Simulation summary

Task: estimate the r2SCAN+SOC result for a neutral vacancy on the Y sublattice (site 1 of 3) in Zr3Y5N8 (space group R-3m) (32-atom host supercell, chemical potentials taken from the elemental phases) (remark: doubtful: it includes the strain energy of another functional's geometry).
Answer: formation enthalpy 4.95 eV

Q: What does TASK give for a neutral Ag-on-Pt antisite (next to 12 Pt) in Pt7Ag (space group Fm-3m) (32-atom cell)?
A: The DOS near E_F (about ±0.4 eV) is 1.040 states/eV per atom.